Simulation summary

| Formula | Case | Functional | Remark | Result |
|---|---|---|---|---|
| aqueous-phase reaction of H2O with GeH2(GeH3)-GeH3 (Ge cluster model) that breaks the Ge-Ge bond | model with 3 extra explicit waters, reacting directly in pure water without forming an adduct | ωB97M-V/SMD//B3LYP-D4 | this method missed its lab check; rough, as its top isn't a saddle; ωB97M-V's barriers for Ge and SiGe are far above those from measured etch rates | maximum Gibbs energy rise from the reactants or any minimum to a later transition state at 25 °C 168.8 kJ mol⁻¹; log10 of the pseudo-first-order Eyring rate constant per bond in s⁻¹ at 25 °C in pure water -16.8 |
| HF-mediated Si–N bond breaking with H3O⁺ participation in the Si(NH2)F2-NH2 cluster model of SiN_x in aqueous media | with 3 extra waters treated explicitly, 1 mol L⁻¹ preassembled etchant, via an associative path other than the lowest path identified | LC-ωPBE-D3(BJ)/SMD//B3LYP-D4 | this method missed its lab check; rough, as a constrained structure stands in for a saddle; ωB97M-V's Si-N barriers are far below those from measured etch rates | maximum Gibbs energy rise from the reactants or any minimum to a later transition state at 25 °C 81.3 kJ mol⁻¹ |
| cleavage of the Ge–O bond by aqueous F⁻ in the Ge(OH)2F-OGe(OH)3 cluster model of GeO2 | associative attack at 1 molar etchant, with 3 more water molecules included explicitly | r²SCAN-D4/SMD//B3LYP-D4 | this method missed its lab check | maximum Gibbs energy rise from the reactants or any minimum to a later transition state at 25 °C 40.5 kJ mol⁻¹; log10(k_Eyring/s⁻¹) per bond at 25 °C with 1 mol/L etchant 5.7 |
| Si–N bond cleavage by aqueous NH2O⁻ in the silicon nitride cluster model Si(NH2)2F-NHSiH3 | associative alternative to the lowest reaction path identified, at 1 M etchant with 3 more explicit waters | PBE0-D3(BJ)/SMD//B3LYP-D4 | this method missed its lab check; ωB97M-V's Si-N barriers are far below those from measured etch rates | maximum Gibbs energy rise from the reactants or any minimum to a later transition state at 25 °C 73.8 kJ mol⁻¹ |